Computed values

* Al(EtCp)I2 adsorbed on Al/Ir-terminated IrAl(110): rev-vdW-DF2 (remark: this method missed its lab check on binding energies) Gibbs adsorption energy within the harmonic approximation at 200 °C and 10 Pa -2.12 eV, Gibbs adsorption energy within the harmonic approximation at 300 °C and 10 Pa -1.79 eV, Gibbs adsorption energy within the harmonic approximation at 400 °C and 10 Pa -1.47 eV
* L12 TiIr3 [Pm-3m], r2SCAN structure: PBEsol + Boltzmann transport with a constant mean free path (remark: not checked against measurements) orbital magnetoresistance with the field perpendicular to the current (three-axis average, field × mean free path = 100 T nm) 1.1 %, orbital magnetoresistance with the field perpendicular to the current (three-axis average, field × mean free path = 1000 T nm) 32 %, orbital magnetoresistance with field parallel to current (average of three axes, B times mean free path = 100 T nm) 0.45 %, orbital magnetoresistance with field parallel to current (average of three axes, B times mean free path = 1000 T nm) 7.0 %
* LuNiAl [P-62m], r2SCAN-relaxed structure: r2SCAN + spin-orbit coupling (ρ₀λ)_a, constant mean free path 18.2 ×10⁻¹⁶ Ω m², resistivity–mean free path product for transport along c, constant-λ approximation 7.33 ×10⁻¹⁶ Ω m², ρλ (constant λ, from direction-averaged σ) 12.2 ×10⁻¹⁶ Ω m²
* third intermediate in the aqueous cleavage of the Si-N bond of Si(NH2)2(OH)-NHSiH3 (a cluster model of silicon nitride) by HF, 3 further explicit waters, etchant at 1 mol/L, associative path; at this point: adduct: ωB97M-V/SMD//B3LYP-D4 Si-N Wiberg bond order (bond to the leaving group) 0.76, IAO partial charge of the central Si 1.79 e, IAO atomic charge on the departing N atom -1.19 e